First-principles data

At the HSE06 level, orthorhombic YCuO3 [Pnma] shows a computed minimum direct band gap of 1.71 eV and a computed band gap with SOC of 1.65 eV.